First-principles data

scalar-relativistic CCSD(T) predicts that the S–Ca pair (neutral atoms, isolated) (lowest electronic state found, head-on collision, by centre-of-mass energy) (remark: not checked against measurements; less sure, as one determinant describes the pair poorly) has a closest-approach distance at 30 eV of 1.238 Å.